| Compound | Symmetry | System | Functional | Remark | Result |
|---|---|---|---|---|---|
| Ti2TaVC4 | C2/m | -3% biaxial strain in the (001) plane | PBEsol | - | longest Ti–neighbour distance in the first coordination sphere 2.212 Å; εzz (z normal to the (001) plane) 1.673 % |
| ZrTiO₄ | Cm | (010) biaxial strain, ε = -2.4% | PBEsol | - | longest Ti–neighbour distance in the first coordination sphere 2.092 Å; εzz (z normal to the (010) plane) 1.886 % |
| HfZr₂TiN₄ | Pmm2 | under uniaxial strain of +1% in the [100] direction | PBE | - | longest Ti–neighbour distance in the first coordination sphere 2.229 Å; mean transverse strain ε_trans -0.206 % |
| HfTi₃Si₄ | Pm | (001) biaxial strain, ε = +1.5% | PBE | - | longest Ti–neighbour distance in the first coordination sphere 2.834 Å; εzz (z normal to the (001) plane) -1.248 % |
| HfTi₂O₆ | C222 | - | PBE | - | longest Ti–neighbour distance in the first coordination sphere 1.822 Å |
| C54-TiSi₂ | - | under uniaxial strain of +0.75% in the [100] direction | PBE | - | longest Ti–neighbour distance in the first coordination sphere 2.783 Å; mean transverse strain ε_trans -0.107 % |
| TiPdSi2 | Pmn21 | +3% uniaxial strain along [100] | PBE | - | longest Ti–neighbour distance in the first coordination sphere 3.385 Å; mean transverse strain ε_trans -1.224 % |
| MgHfTiO₅ | Amm2 | (100) biaxial strain, ε = -2% | PBEsol | - | longest Ti–neighbour distance in the first coordination sphere 2.137 Å; εzz (z normal to the (100) plane) 1.540 % |
| TiTaSiGe | Pmmm | (001) biaxial strain, ε = +1% | PBE | - | longest Ti–neighbour distance in the first coordination sphere 2.589 Å; εzz (z normal to the (001) plane) -0.927 % |
| W₂TiVO₈ | Pmmm | (001) biaxial strain, ε = -3% | PBE | doubtful | longest Ti–neighbour distance in the first coordination sphere 2.006 Å; εzz (z normal to the (001) plane) 1.111 % |
| TiVGeSi₃ | C2 | under uniaxial strain of -3.6% in the [100] direction | PBE | - | longest Ti–neighbour distance in the first coordination sphere 2.828 Å; mean transverse strain ε_trans 0.644 % |
| HfTi2NiSi4 | Pm | -1% biaxial strain in the (010) plane | PBEsol | - | longest Ti–neighbour distance in the first coordination sphere 2.955 Å; εzz (z normal to the (010) plane) 0.979 % |
| NbTi3O8 | C2/m | -3% biaxial strain in the (001) plane | PBEsol | - | longest Ti–neighbour distance in the first coordination sphere 1.995 Å; εzz (z normal to the (001) plane) 3.652 % |
| Nb₂TiVS₈ | Cm | (001) biaxial strain, ε = +2% | PBEsol | - | longest Ti–neighbour distance in the first coordination sphere 2.512 Å; εzz (z normal to the (001) plane) -1.083 % |
| TiPtSi₂ | Pmn2₁ | (001) biaxial strain, ε = -1.5% | PBE | - | longest Ti–neighbour distance in the first coordination sphere 2.755 Å; εzz (z normal to the (001) plane) 1.531 % |
| ZrTiSi4 | F222 | +0.8% uniaxial strain along [010] | PBE | - | longest Ti–neighbour distance in the first coordination sphere 3.313 Å; mean transverse strain ε_trans -0.070 % |
| TiNbSi4 | Amm2 | -3% uniaxial strain along [001] | PBEsol | - | longest Ti–neighbour distance in the first coordination sphere 2.725 Å; mean transverse strain ε_trans 0.675 % |
| Sr4ZrTi3O12 | Pmmm | - | PBEsol | - | longest Ti–neighbour distance in the first coordination sphere 1.989 Å |
| Zr₂TiN₃ | P2₁/m | (010) biaxial strain, ε = -1% | PBEsol | - | longest Ti–neighbour distance in the first coordination sphere 2.183 Å; εzz (z normal to the (010) plane) 0.685 % |
| TiRuO₄ | P2₁/c | at 10 gigapascals | PBEsol | - | longest Ti–neighbour distance in the first coordination sphere 2.011 Å; relative volume change -3.325 % |
| HfGe₂TiO₈ | C2/m | (010) biaxial strain, ε = -1% | r²SCAN | - | longest Ti–neighbour distance in the first coordination sphere 1.995 Å; εzz (z normal to the (010) plane) 0.651 % |
| Ba3ZrTi2O9 | Pmm2 | +2% uniaxial strain along [001] | PBEsol | - | longest Ti–neighbour distance in the first coordination sphere 2.027 Å; mean transverse strain ε_trans -0.424 % |
| TiAl₂ | Cmmm | - | PBEsol | - | longest Ti–neighbour distance in the first coordination sphere 2.985 Å |
| TiO2-II | Pbcn | - | PBEsol | - | longest Ti–neighbour distance in the first coordination sphere 2.086 Å |